Calculated properties

Within HISS, an interfacial N dangling bond backed by two Si and one Ga, with F added, in Si3N4 on the polar faces of Al0.25Ga0.75N (1.1 Å into the a-Si3N4 layer from interface 1 with the (0001) metal face of Al0.25Ga0.75N) (remark: one site in one model; a lower structure may be missing; the passivant doesn't stay bonded at the defect; the defect moves or rebonds away from this site; a nearby site is lower; a lower state of another sort isn't counted; the same calculation in HSE06 missed its lab check) is found to have a trap energy ET − EV for the 0/-1 transition, with respect to the Al0.25Ga0.75N valence band of 1.58 eV.

Within HSE, a B_N center in c-boron nitride (charge +1, spin 1/2, about Cs symmetry, nucleus: B with 4 N at 1.55 to 1.59 Å, 3.85 Å from the atom with the most spin) (remark: the ground state is unsure; in a test radical the isotropic part was over 25% off the all-electron value) is found to have a ¹¹B Fermi contact term A_iso of 8.03 MHz and a b(¹¹B) (A∥ = a + 2b) of 2.08 MHz.